First-principles data

(010)-oriented Sc₆AsS₅ surface (space group C2/m, monoclinic), film thickness 11.0 Å
functional: PBEsol
D(E) averaged from about 0.2 eV below to about 0.2 eV above EF: 0.480 states/eV per atom

Mn₆Fe₆Co₂Ni (space group Cm, monoclinic)
functional: HSE06
computed electronic band gap: 0.00 eV

Y₅Ge₃ (space group P6₃/mcm, hexagonal), Pt(Ge), substituted fraction x = 1/12
functional: HSE06
D(E) averaged from about 0.4 eV below to about 0.4 eV above EF: 0.468 states/eV per atom

TiCrCl₆, atomically thin sheet
functional: PBEsol
⟨dNN⟩: 2.352 Å
z_max − z_min of the atomic positions: 2.709 Å
length of lattice vector a: 6.077 Å
mean interatomic distance between chromium and its 6 nearest neighbouring atoms: 2.347 Å
mean interatomic distance between titanium and its 6 nearest neighbouring atoms: 2.385 Å